Relaxed structures from a DFT study of an O vacancy near the interface of Al2O3 on Si(001)

They can include metastable forms and reference structures, such as a clean host or a free molecule. Learned potentials proposed many of the starting structures, and made any amorphous part.

A periodic cell (Al54H4O92Si104, charge +2), relaxed in r2SCAN:
254
Lattice="10.8885 0 0 0 10.8885 0 0.0498 0.3116 31.9149" pbc="T T T"
O 1.489 4.225 0.104
O 4.104 6.954 0.163
Si 10.884 0.333 0.357
Si 8.413 2.528 0.476
Si 0.273 5.283 0.528
Si 6.045 10.395 0.52
Si 5.204 5.817 0.566
Si 3.09 8.158 0.601
Si 7.803 8.746 0.629
Si 2.59 3.134 0.706
Si 6.927 1.311 1.817
Si 9.578 4.127 1.825
Si 1.421 6.948 1.782
Si 6.865 6.952 1.827
Si 9.611 9.74 1.77
Si 1.414 1.475 1.887
Si 4.291 9.637 1.929
Si 4.156 4.268 1.984
Si 5.569 2.791 3.148
Si 8.243 5.56 3.144
Si 0.06 8.318 3.12
Si 2.851 0.135 3.185
Si 8.28 0.102 3.292
Si 0.03 2.822 3.264
Si 2.749 5.631 3.276
Si 5.547 8.243 3.321
Si 6.898 4.187 4.521
Si 9.607 6.935 4.512
Si 1.45 9.646 4.513
Si 4.192 1.488 4.561
Si 9.608 1.473 4.64
Si 1.413 4.209 4.587
Si 4.143 6.926 4.641
Si 6.921 9.614 4.634
Si 0.106 0.101 5.939
Si 2.802 2.845 5.929
Si 5.528 5.534 5.93
Si 0.056 5.59 5.939
Si 5.529 0.123 5.955
Si 8.232 2.865 5.959
Si 2.778 8.313 5.952
Si 8.273 8.256 5.971
Si 1.449 1.473 7.297
Si 6.886 1.487 7.315
Si 4.164 4.195 7.288
Si 9.6 4.22 7.306
Si 1.434 6.936 7.304
Si 6.886 6.896 7.301
Si 9.636 9.639 7.301
Si 4.153 9.653 7.309
Si 2.79 0.118 8.691
Si 8.265 0.119 8.672
Si 0.069 2.837 8.67
Si 5.508 2.857 8.677
Si 2.809 5.567 8.662
Si 8.239 5.566 8.699
Si 0.083 8.299 8.69
Si 5.518 8.279 8.67
Si 4.154 1.487 10.013
Si 1.435 4.208 10.006
Si 6.878 4.2 10.041
Si 4.167 6.915 10.042
Si 9.598 6.958 10.028
Si 6.897 9.644 10.014
Si 9.6 1.484 10.059
Si 1.426 9.651 10.064
Si 5.548 0.154 11.361
Si 2.774 2.83 11.383
Si 8.204 2.835 11.437
Si 0.072 5.588 11.363
Si 5.556 5.585 11.439
Si 2.792 8.274 11.417
Si 8.239 8.302 11.434
Si 0.055 0.117 11.464
Si 4.183 4.156 12.691
Si 9.562 4.275 12.697
Si 4.204 9.673 12.668
Si 1.423 1.502 12.79
Si 6.847 1.469 12.825
Si 1.403 6.916 12.767
Si 6.924 6.946 12.837
Si 9.539 9.673 12.839
Si 2.838 5.505 14.027
Si 10.856 2.922 14.066
Si 5.55 8.411 14.116
Si 2.871 10.981 14.071
Si 5.463 2.845 14.186
Si 8.294 5.558 14.233
Si 10.894 8.258 14.166
Si 8.163 11.024 14.286
Si 4.173 6.958 15.261
Si 1.455 4.169 15.367
Si 1.44 9.666 15.358
Si 9.501 1.648 15.524
Si 6.846 4.189 15.531
Si 4.1 1.465 15.573
Si 9.609 6.938 15.679
Si 6.777 9.684 15.726
Si 0.447 0.576 16.438
Si 2.144 2.264 16.604
Si 2.683 8.136 16.628
Si 5.707 5.898 16.663
Si 0.527 5.793 16.769
Si 5.587 0.433 17.131
Si 7.954 2.728 17.072
O 1.585 7.007 17.133
Si 7.991 8.105 17.058
O 6.871 6.906 17.279
O 6.96 1.388 17.525
H 4.925 5.341 17.782
O 3.595 8.732 17.798
H 0.106 0.286 17.857
O 0.424 5.036 18.206
O 2.158 2.351 18.259
O 8.535 8.765 18.416
O 8.279 3.373 18.486
O 5.17 0.39 18.749
Al 1.616 0.855 19.34
Al 1.028 3.628 19.292
O 1.496 10.035 19.274
Al 7.018 0.906 19.447
Al 3.739 8.278 19.467
O 8.777 0.64 19.636
O 2.468 4.673 19.625
O 5.45 7.649 19.569
O 0.346 2.04 19.765
O 5.397 4.729 19.826
Al 1.147 6.063 19.783
O 7.91 5.646 19.87
Al 6.244 6.183 20.033
O 2.245 7.485 19.994
Al 8.647 9.665 19.963
O 10.681 7.236 20.111
Al 7.624 3.802 20.172
O 6.567 2.322 20.33
O 6.893 10.178 20.306
Al 0.85 8.806 20.371
Al 4.446 0.201 20.46
O 2.899 1.041 20.547
Al 3.892 4.446 20.586
O 0.223 4.697 20.567
Al 9.817 1.6 20.705
Al 9.101 6.677 20.719
O 4.288 9.392 20.731
O 10.177 9.689 20.838
Al 6.04 8.714 20.998
O 8.079 8.157 21.108
O 9.051 3.15 21.184
O 4.132 3.053 21.626
O 6.089 6.688 21.773
O 5.228 0.745 21.96
O 3.405 5.527 22.009
Al 2.84 1.911 22.095
Al 5.839 2.52 22.084
O 6.915 4.092 22.066
Al 10.392 4.5 22.144
O 1.381 9.228 22.11
O 10.544 0.959 22.178
O 9.045 5.738 22.252
O 1.543 3.142 22.377
Al 10.661 10.04 22.58
Al 4.641 6.515 22.745
O 6.248 9.176 22.769
O 7.35 1.703 22.941
Al 8.181 8.494 22.928
Al 8.309 3.152 23.005
Al 2.17 4.681 22.984
O 0.716 5.641 22.999
Al 6.674 10.961 22.999
Al 7.207 5.609 23.117
O 9.972 8.308 23.181
O 3.988 8.011 23.284
O 2.141 0.931 23.36
O 10.059 3.265 23.449
Al 2.406 8.772 23.418
O 8.368 10.248 23.384
Al 0.47 1.965 23.483
Al 10.874 6.984 23.929
O 5.227 2.753 23.963
O 5.473 5.613 23.972
O 7.613 7.186 23.987
O 7.885 4.364 24.348
Al 4.927 9.212 24.334
O 10.877 10.655 24.362
O 2.968 4.175 24.458
O 1.458 7.799 24.543
O 5.667 10.852 24.54
Al 4.744 4.25 24.703
O 3.109 9.746 24.777
Al 9.225 10.431 24.954
Al 1.945 0.419 25.128
Al 4.97 1.448 25.087
O 0.963 2.128 25.281
O 10.213 6.056 25.273
Al 8.811 5.048 25.642
O 3.347 1.559 25.696
Al 7.356 7.704 25.665
O 5.664 8.355 25.737
O 8.554 9.012 25.815
Al 2.309 3.134 25.854
O 8.547 0.592 26.232
Al 1.925 8.48 26.17
O 5.841 2.074 26.516
O 4.557 4.464 26.474
O 7.739 6.178 26.524
O 1.874 4.903 26.629
O 1.433 10.229 26.606
O 9.858 4.182 26.819
Al 0.258 5.697 26.816
O 3.417 7.535 26.86
O 0.651 7.466 26.968
Al 7.31 1.399 27.135
Al 3.431 5.773 27.073
Al 8.197 9.79 27.441
Al 5.152 8.178 27.523
O 2.847 2.98 27.729
Al 4.778 2.974 27.654
O 7.115 8.391 27.818
Al 9.707 2.888 27.995
O 9.848 9.75 28.099
O 7.972 2.627 28.167
Al 0.57 10.659 28.176
O 6.907 10.913 28.16
O 5.609 6.622 28.341
Al 7.599 6.69 28.258
Al 10.658 8.158 28.322
O 10.683 1.455 28.502
O 0.474 5.371 28.626
Al 1.884 4.341 28.736
O 9.386 7.054 28.695
O 4.4 9.451 28.662
O 4.535 1.487 28.828
O 5.653 3.86 28.919
O 3.325 5.373 28.858
O 1.147 8.965 29
Al 2.818 1.793 29.071
O 2.1 11.154 29.1
Al 5.444 10.875 29.181
O 7.971 5.277 29.298
Al 7.329 3.672 29.505
Al 5.005 5.422 29.459
Al 2.717 9.528 29.499
O 9.909 3.592 29.631
Al 9.813 5.478 29.608
O 1.655 2.919 29.857
Al 10.9 2.222 30.206
O 5.71 10.902 30.875
O 7.546 3.137 31.116
O 5.608 5.48 31.055
O 10.399 6.062 31.145
H 8.205 8.673 31.141
O 2.799 9.274 31.177
H 3.442 2.826 31.516
O 9.832 1.971 31.767

A periodic cell (Al54H4O92Si104), relaxed in r2SCAN:
254
Lattice="10.8885 0 0 0 10.8885 0 0.0498 0.3116 31.9149" pbc="T T T"
O 9.792 1.836 0.07
O 1.088 3.808 0.113
O 4.079 6.953 0.134
Si 10.852 0.413 0.372
Si 5.975 10.396 0.533
Si 8.328 2.584 0.571
Si 0.122 5.211 0.612
Si 5.162 5.807 0.559
Si 3.045 8.138 0.583
Si 7.736 8.745 0.653
Si 2.46 2.975 0.863
Si 6.84 1.309 1.845
Si 1.394 6.88 1.772
Si 9.566 9.753 1.763
Si 6.791 6.951 1.864
Si 4.212 9.626 1.941
Si 9.44 4.155 1.966
Si 4.051 4.273 1.962
Si 1.294 1.394 2.085
Si 0.005 8.28 3.097
Si 5.463 2.783 3.155
Si 8.139 5.597 3.241
Si 2.802 0.078 3.277
Si 8.228 0.096 3.299
Si 2.696 5.613 3.315
Si 5.472 8.244 3.342
Si 10.832 2.83 3.364
Si 4.124 1.483 4.612
Si 1.347 4.218 4.649
Si 6.789 4.179 4.564
Si 9.548 6.957 4.561
Si 1.376 9.591 4.555
Si 9.51 1.465 4.702
Si 4.078 6.925 4.679
Si 6.856 9.621 4.654
Si 0.038 0.083 5.956
Si 5.48 0.12 5.984
Si 2.739 2.84 5.966
Si 8.141 2.856 5.993
Si 5.45 5.53 5.968
Si 10.888 5.598 5.975
Si 2.713 8.287 5.995
Si 8.21 8.272 5.996
Si 1.382 1.46 7.325
Si 4.092 4.194 7.335
Si 9.528 4.22 7.33
Si 6.825 6.898 7.33
Si 4.091 9.65 7.335
Si 9.569 9.644 7.342
Si 6.814 1.486 7.37
Si 1.369 6.931 7.363
Si 2.736 0.112 8.704
Si 8.21 0.122 8.7
Si 10.894 2.833 8.677
Si 5.446 2.856 8.706
Si 2.748 5.559 8.697
Si 8.186 5.566 8.711
Si 0.024 8.303 8.714
Si 5.461 8.278 8.684
Si 4.093 1.483 10.042
Si 1.372 4.198 10.035
Si 6.84 9.641 10.042
Si 9.55 1.484 10.09
Si 6.826 4.204 10.067
Si 4.115 6.914 10.07
Si 9.541 6.957 10.055
Si 1.373 9.652 10.091
Si 5.499 0.154 11.369
Si 2.719 2.823 11.39
Si 8.156 2.836 11.443
Si 0.021 5.59 11.374
Si 5.518 5.588 11.444
Si 2.742 8.271 11.422
Si 8.189 8.298 11.441
Si 10.901 0.118 11.476
Si 4.141 4.154 12.692
Si 9.517 4.271 12.713
Si 4.161 9.666 12.68
Si 1.385 1.496 12.816
Si 6.811 1.46 12.841
Si 1.362 6.912 12.785
Si 6.884 6.946 12.859
Si 9.503 9.66 12.854
Si 2.809 5.502 14.009
Si 10.827 2.924 14.058
Si 5.513 8.406 14.108
Si 2.835 10.971 14.072
Si 5.428 2.841 14.167
Si 8.256 5.556 14.235
Si 10.86 8.257 14.173
Si 8.136 11.017 14.282
Si 4.132 6.959 15.264
Si 1.428 4.174 15.362
Si 1.412 9.658 15.382
Si 9.485 1.645 15.523
Si 6.804 4.181 15.534
Si 4.086 1.452 15.569
Si 9.583 6.923 15.697
Si 6.756 9.662 15.727
Si 0.439 0.592 16.432
Si 2.142 2.269 16.572
Si 5.671 5.892 16.647
Si 2.658 8.127 16.624
Si 0.512 5.788 16.76
Si 7.943 2.726 17.035
Si 7.963 8.084 17.047
Si 5.59 0.417 17.1
O 1.565 7.001 17.179
O 6.842 6.879 17.309
O 6.965 1.375 17.511
H 4.865 5.353 17.76
O 3.595 8.72 17.787
H 0.124 0.326 17.864
O 2.178 2.352 18.236
O 0.436 5.016 18.202
O 8.515 8.744 18.413
O 8.273 3.361 18.46
O 5.199 0.367 18.736
Al 1.644 0.851 19.301
Al 1.078 3.618 19.261
O 1.526 10.029 19.27
Al 7.04 0.899 19.405
Al 3.754 8.283 19.45
O 8.801 0.627 19.609
O 2.526 4.669 19.581
O 5.462 7.65 19.564
Al 1.184 6.056 19.728
O 0.382 2.037 19.755
O 5.471 4.711 19.809
O 7.954 5.643 19.843
Al 8.667 9.658 19.94
Al 6.29 6.189 19.978
O 2.274 7.476 19.994
Al 7.633 3.798 20.133
O 10.712 7.224 20.078
O 6.596 2.302 20.317
Al 0.877 8.792 20.349
O 6.917 10.183 20.316
Al 4.487 11.083 20.433
O 2.945 1.045 20.498
Al 3.946 4.434 20.545
O 0.298 4.688 20.561
Al 9.841 1.6 20.668
Al 9.134 6.677 20.687
O 4.308 9.39 20.725
O 10.2 9.67 20.816
Al 6.061 8.709 20.984
O 9.076 3.15 21.144
O 8.109 8.15 21.091
O 4.185 3.05 21.602
O 6.141 6.672 21.738
O 5.246 0.741 21.954
O 3.457 5.509 21.975
O 10.566 0.949 22.142
Al 2.901 1.891 22.054
Al 5.884 2.509 22.063
O 6.957 4.081 22.054
Al 10.434 4.509 22.116
O 1.41 9.208 22.086
O 9.086 5.737 22.224
O 1.613 3.127 22.351
Al 10.695 10.031 22.552
Al 4.695 6.494 22.707
O 6.27 9.166 22.753
O 7.398 1.689 22.911
Al 8.228 8.476 22.902
Al 8.355 3.144 22.969
Al 2.222 4.67 22.951
O 0.768 5.631 22.984
Al 6.715 10.95 22.967
Al 7.259 5.599 23.093
O 10.015 8.289 23.159
O 2.178 0.892 23.287
O 4.034 7.978 23.256
Al 0.522 1.957 23.42
O 10.108 3.259 23.4
Al 2.462 8.759 23.375
O 8.402 10.227 23.354
O 5.527 5.605 23.942
Al 0.039 6.976 23.911
O 5.292 2.749 23.951
O 7.652 7.178 23.965
O 7.944 4.354 24.335
Al 4.977 9.207 24.293
O 10.901 10.642 24.327
O 3.022 4.188 24.442
O 1.516 7.795 24.515
O 5.739 10.845 24.525
Al 4.802 4.247 24.678
O 3.189 9.759 24.69
Al 9.256 10.416 24.925
Al 2.02 0.406 25.057
Al 5.06 1.443 25.081
O 1.038 2.123 25.18
O 10.256 6.029 25.237
O 3.417 1.541 25.636
Al 8.856 5.034 25.648
Al 7.405 7.705 25.642
O 5.711 8.354 25.711
Al 2.36 3.102 25.799
O 8.627 8.983 25.792
O 8.51 0.536 26.201
Al 1.958 8.464 26.153
O 4.635 4.484 26.444
O 5.918 2.089 26.522
O 7.788 6.187 26.513
O 1.523 10.211 26.529
O 1.913 4.921 26.625
Al 0.28 5.709 26.8
O 3.466 7.543 26.824
O 9.896 4.233 26.882
O 0.648 7.477 26.91
Al 3.501 5.786 27.014
Al 7.389 1.426 27.174
Al 8.241 9.825 27.399
Al 5.208 8.201 27.506
O 2.906 2.984 27.632
Al 4.829 2.983 27.642
O 7.163 8.42 27.784
O 10.925 1.526 28.011
Al 0.624 10.749 28.047
Al 9.881 2.877 28.062
O 9.902 9.797 28.06
O 8.113 2.614 28.218
Al 7.649 6.716 28.243
O 6.947 10.941 28.191
O 5.681 6.649 28.341
Al 10.694 8.205 28.276
Al 1.95 4.379 28.599
O 0.536 5.426 28.624
O 4.439 9.463 28.646
O 9.427 7.104 28.703
O 4.534 1.511 28.802
O 3.403 5.381 28.789
O 5.735 3.866 28.891
O 1.222 8.934 28.918
Al 2.785 1.802 28.975
O 2.124 11.147 29.076
Al 5.456 10.906 29.176
O 8.038 5.286 29.271
Al 5.066 5.425 29.427
Al 7.408 3.676 29.502
Al 2.738 9.535 29.477
Al 9.862 5.523 29.58
O 10.038 3.625 29.705
O 1.782 3.029 29.792
Al 0.29 2.856 30.811
O 5.663 10.921 30.881
O 5.598 5.479 31.049
O 7.569 3.189 31.136
O 10.373 6.022 31.174
H 8.108 8.656 31.161
O 2.771 9.257 31.158
H 3.24 2.622 31.662

A periodic cell (Al54H4O92Si104), relaxed in r2SCAN:
254
Lattice="10.8885 0 0 0 10.8885 0 0.0498 0.3116 31.9149" pbc="T T T"
O 1.041 3.764 0.073
O 3.989 6.874 0.142
Si 0.057 5.157 0.613
Si 5.085 5.747 0.583
Si 2.972 8.082 0.574
Si 5.863 10.401 0.553
Si 10.247 0.775 0.707
Si 8.335 2.337 0.652
Si 7.588 8.715 0.675
Si 2.339 2.911 0.915
Si 1.302 6.845 1.778
Si 9.408 9.704 1.793
Si 6.682 1.309 1.903
Si 9.367 4.063 1.945
Si 6.681 6.916 1.897
Si 4.093 9.601 1.941
Si 3.943 4.222 1.981
Si 1.111 1.422 2.177
Si 10.787 8.243 3.101
Si 5.326 2.755 3.212
Si 8.06 5.537 3.218
Si 2.654 0.042 3.278
Si 8.093 0.076 3.33
Si 2.605 5.593 3.328
Si 5.367 8.234 3.361
Si 10.729 2.869 3.468
Si 3.984 1.443 4.635
Si 6.697 4.152 4.575
Si 9.449 6.913 4.563
Si 1.261 9.551 4.574
Si 9.396 1.442 4.731
Si 1.269 4.234 4.713
Si 3.986 6.903 4.695
Si 6.746 9.599 4.689
Si 5.367 0.1 6.008
Si 10.828 0.061 5.973
Si 2.642 2.819 6.003
Si 8.038 2.834 6.021
Si 5.369 5.512 5.981
Si 10.793 5.598 6.016
Si 8.12 8.241 6.003
Si 2.616 8.261 6.012
Si 1.286 1.436 7.349
Si 6.742 6.875 7.348
Si 6.715 1.464 7.392
Si 4.016 4.172 7.353
Si 9.44 4.196 7.351
Si 1.282 6.919 7.396
Si 3.997 9.621 7.356
Si 9.479 9.616 7.355
Si 2.652 0.094 8.722
Si 8.126 0.1 8.712
Si 5.367 2.842 8.731
Si 10.809 2.814 8.7
Si 2.672 5.54 8.713
Si 8.109 5.548 8.73
Si 5.382 8.257 8.701
Si 10.832 8.294 8.739
Si 4.019 1.462 10.057
Si 9.473 1.458 10.107
Si 1.3 4.177 10.051
Si 6.757 4.185 10.087
Si 4.044 6.891 10.087
Si 9.47 6.937 10.072
Si 1.3 9.636 10.115
Si 6.767 9.619 10.058
Si 5.434 0.139 11.383
Si 2.654 2.805 11.404
Si 10.847 5.576 11.389
Si 2.678 8.255 11.436
Si 8.093 2.818 11.459
Si 5.457 5.574 11.461
Si 8.126 8.283 11.457
Si 10.836 10.993 11.497
Si 4.085 4.133 12.701
Si 9.461 4.252 12.727
Si 4.103 9.646 12.692
Si 1.331 1.478 12.832
Si 1.305 6.895 12.801
Si 6.756 1.439 12.855
Si 6.83 6.93 12.875
Si 9.447 9.639 12.871
Si 2.764 5.489 14.016
Si 10.784 2.914 14.068
Si 5.466 8.396 14.12
Si 2.786 10.953 14.086
Si 5.379 2.826 14.175
Si 8.209 5.542 14.248
Si 10.814 8.244 14.193
Si 8.092 11.001 14.295
Si 4.091 6.944 15.269
Si 1.392 4.16 15.37
Si 1.368 9.646 15.405
Si 9.452 1.63 15.528
Si 6.756 4.167 15.54
Si 4.057 1.427 15.575
Si 9.549 6.901 15.714
Si 6.721 9.642 15.742
Si 0.403 0.584 16.457
Si 2.12 2.255 16.574
Si 2.632 8.118 16.634
Si 5.631 5.879 16.656
Si 0.491 5.776 16.774
Si 7.922 2.725 17.027
Si 5.579 0.407 17.111
Si 7.935 8.064 17.06
O 1.54 6.993 17.207
O 6.816 6.85 17.331
O 6.957 1.368 17.513
H 4.809 5.355 17.763
O 3.6 8.712 17.773
H 0.088 0.322 17.889
O 2.207 2.35 18.235
O 0.444 4.998 18.214
O 8.267 3.372 18.442
O 8.503 8.737 18.416
O 5.208 0.355 18.748
Al 1.684 0.859 19.308
Al 1.124 3.622 19.265
O 1.578 10.037 19.257
Al 7.064 0.904 19.402
Al 3.787 8.303 19.441
O 2.58 4.68 19.549
O 5.497 7.683 19.539
O 8.828 0.635 19.598
Al 1.231 6.066 19.707
O 0.419 2.045 19.757
O 5.537 4.728 19.794
O 8.003 5.665 19.824
Al 6.341 6.223 19.927
Al 8.699 9.667 19.935
O 2.316 7.485 19.989
Al 7.65 3.819 20.119
O 10.756 7.234 20.058
O 6.624 2.311 20.312
Al 0.921 8.801 20.334
O 6.947 10.196 20.328
Al 4.52 11.082 20.446
O 2.986 1.056 20.499
Al 4 4.45 20.52
O 0.374 4.701 20.574
Al 9.868 1.614 20.657
Al 9.178 6.696 20.67
O 4.338 9.39 20.74
O 10.247 9.687 20.795
Al 6.097 8.709 20.988
O 9.107 3.167 21.119
O 8.165 8.17 21.087
O 4.236 3.071 21.584
O 6.187 6.714 21.698
O 3.511 5.528 21.949
O 5.277 0.757 21.963
O 7.003 4.103 22.042
O 10.603 0.965 22.131
Al 2.964 1.906 22.051
Al 5.93 2.524 22.054
Al 10.491 4.542 22.118
O 1.46 9.223 22.068
O 9.137 5.758 22.208
O 1.679 3.141 22.354
Al 10.748 10.05 22.535
Al 4.75 6.514 22.675
O 6.324 9.18 22.754
O 7.45 1.705 22.891
Al 8.406 3.162 22.944
Al 2.285 4.69 22.94
Al 8.286 8.496 22.895
O 0.828 5.65 22.989
Al 6.769 10.963 22.957
Al 7.324 5.621 23.078
O 10.074 8.311 23.143
O 2.222 0.892 23.261
O 4.094 7.99 23.25
O 8.459 10.245 23.346
Al 0.575 1.974 23.395
O 10.16 3.277 23.375
Al 2.525 8.781 23.352
O 5.355 2.77 23.931
O 5.595 5.632 23.904
Al 0.107 7.01 23.902
O 7.715 7.197 23.957
O 8.01 4.379 24.321
Al 5.043 9.218 24.29
O 0.076 10.657 24.314
O 3.104 4.215 24.429
O 1.584 7.823 24.501
O 5.806 10.858 24.521
Al 4.888 4.275 24.656
O 3.248 9.767 24.683
Al 9.321 10.431 24.912
Al 2.071 0.421 25.033
Al 5.129 1.461 25.061
O 1.099 2.151 25.149
O 10.317 6.08 25.231
O 3.479 1.543 25.584
Al 8.926 5.066 25.633
Al 7.478 7.724 25.638
O 5.786 8.374 25.71
Al 2.441 3.104 25.753
O 8.702 9.001 25.785
Al 2.045 8.512 26.129
O 8.575 0.554 26.186
O 4.765 4.55 26.417
O 6.001 2.126 26.484
O 7.854 6.205 26.512
O 1.598 10.253 26.519
O 2.005 4.985 26.606
Al 0.361 5.764 26.784
O 3.554 7.589 26.813
O 9.988 4.275 26.855
O 0.731 7.53 26.896
Al 3.61 5.835 26.972
Al 7.458 1.451 27.157
Al 8.309 9.856 27.388
O 3.028 3.027 27.543
Al 5.295 8.234 27.516
Al 4.951 3.049 27.613
O 7.241 8.449 27.777
O 0.18 1.591 27.972
Al 9.971 2.903 28.007
O 9.967 9.849 28.047
Al 0.711 10.788 28.05
O 8.21 2.64 28.173
Al 7.721 6.735 28.246
O 7.016 10.975 28.191
Al 10.76 8.255 28.25
O 5.782 6.689 28.378
Al 2.067 4.452 28.517
O 0.634 5.477 28.611
O 4.509 9.494 28.643
O 4.638 1.557 28.748
O 3.526 5.418 28.74
O 9.505 7.128 28.673
Al 2.899 1.842 28.88
O 5.861 3.885 28.893
O 1.275 9.016 28.892
O 2.225 0.313 29.084
Al 5.518 10.943 29.169
O 8.113 5.3 29.294
Al 5.168 5.435 29.432
Al 7.541 3.654 29.525
Al 2.805 9.573 29.477
O 10.132 3.667 29.646
Al 9.941 5.552 29.554
O 1.987 3.123 29.718
Al 0.485 2.909 30.606
O 5.61 10.949 30.888
O 0.09 1.319 31.14
O 7.8 2.982 31.086
O 5.599 5.431 31.088
O 2.769 9.21 31.139
O 10.374 6.03 31.171
H 7.975 8.641 31.182
H 3.083 2.462 31.753
